Calculated properties

- Al3GaSe6 [Cm], +3% biaxial strain in the (001) plane: HSE06 lattice constant a 13.58 Å, lattice constant b 7.297 Å, lattice constant c 7.105 Å, density 3.534 g/cm³, mean distance to the nearest neighbour 2.383 Å, shortest distance from Se to its first shell of neighbours 2.344 Å
- CoNi [P4/nmm]: r2SCAN lattice constant a 2.473 Å, lattice constant c 6.947 Å, density 9.195 g/cm³, mean distance to the nearest neighbour 2.459 Å, shortest distance from Ni to another atom 2.462 Å
- Ag2Pb3 [P63/mmc]: PBEsol (remark: doubtful: the k-mesh, or the interpolation on it, may be too coarse) lattice constant a 4.654 Å, lattice constant c 13.95 Å
- rhombohedral SnIn2Cu4 [R-3m], P = 12 GPa: r2SCAN lattice constant a 3.002 Å, density 9.246 g/cm³, mean distance to the nearest neighbour 2.595 Å, shortest distance from Cu to its first shell of neighbours 2.408 Å, longest distance from Cu to its first shell of neighbours 2.678 Å, change in volume -11.86 %
- monoclinic ordered Hf0.75Zr0.25PdGe [Cm], -1% [100] uniaxial strain: r2SCAN lattice constant a 15.06 Å, lattice constant b 4.288 Å, lattice constant c 7.396 Å, density 10.66 g/cm³, mean distance to the nearest neighbour 2.609 Å, shortest distance from Hf to its first shell of neighbours 2.714 Å
- Ta3W13 [Amm2]: r2SCAN lattice constant a 6.384 Å, lattice constant b 9.033 Å, lattice constant c 9.040 Å, density 18.68 g/cm³, mean distance to the nearest neighbour 2.750 Å, shortest distance from W to its first shell of neighbours 2.732 Å
- monoclinic ordered Al0.5Ga0.5NbO4 [Cm], -0.5% [001] uniaxial strain: r2SCAN lattice constant a 12.32 Å, lattice constant b 3.788 Å, lattice constant c 6.523 Å, density 4.695 g/cm³, mean distance to the nearest neighbour 1.873 Å, shortest distance from O to its first shell of neighbours 1.792 Å
- trigonal Zn2Ni2NbTi [P-3m1], (0001) biaxial strain, ε = -0.75%: r2SCAN lattice constant a 4.222 Å, lattice constant c 5.156 Å, density 8.115 g/cm³, mean distance to the nearest neighbour 2.485 Å, shortest distance from Zn to its first shell of neighbours 2.438 Å, longest distance from Zn to its first shell of neighbours 2.779 Å
- monoclinic NiTa2As [P21/m], (100) biaxial strain, ε = -1%: r2SCAN lattice constant a 5.167 Å, lattice constant b 3.544 Å, lattice constant c 6.981 Å, density 13.66 g/cm³, mean distance to the nearest neighbour 2.430 Å, shortest distance from Ta to its first shell of neighbours 2.590 Å
- monoclinic ordered In1.5Ga0.5S2Te [Cm]: r2SCAN lattice constant a 13.71 Å, lattice constant b 4.022 Å, lattice constant c 11.90 Å, density 4.465 g/cm³, mean distance to the nearest neighbour 2.470 Å, β of the conventional cell 115.3 °
- trigonal Mo2NbSi3C6 [P3m1]: r2SCAN lattice constant a 3.138 Å, lattice constant c 16.57 Å, density 5.186 g/cm³, mean distance to the nearest neighbour 1.944 Å
- tetragonal ZnNiY2 [P4/mmm]: r2SCAN lattice constant a 3.457 Å, lattice constant c 6.974 Å, density 6.014 g/cm³, mean distance to the nearest neighbour 2.971 Å
- tetragonal BiGa [I4/m], P = 3 GPa: r2SCAN lattice constant a 11.12 Å, lattice constant c 3.198 Å, density 9.365 g/cm³, mean distance to the nearest neighbour 2.861 Å, shortest distance from Bi to its first shell of neighbours 2.953 Å, longest distance from Bi to its first shell of neighbours 3.792 Å
- tetragonal ordered GeS0.4Se0.2Te0.4 [I4mm]: r2SCAN lattice constant a 4.049 Å, lattice constant c 29.30 Å, density 5.264 g/cm³, mean distance to the nearest neighbour 2.571 Å
- rhombohedral NbP6O12 [R-3], (0001) biaxial strain, ε = +2.4%: r2SCAN+D3(BJ) lattice constant a 10.38 Å, lattice constant c 9.183 Å, density 2.736 g/cm³, mean distance to the nearest neighbour 1.632 Å, shortest distance from P to its first shell of neighbours 1.593 Å, longest distance from P to its first shell of neighbours 1.653 Å
- hexagonal Au3CuNi8 [P-6m2], P = 3 GPa: PBEsol lattice constant a 4.151 Å, lattice constant c 9.848 Å, density 12.70 g/cm³, mean distance to the nearest neighbour 2.394 Å, shortest distance from Cu to its first shell of neighbours 2.342 Å, longest distance from Cu to its first shell of neighbours 2.673 Å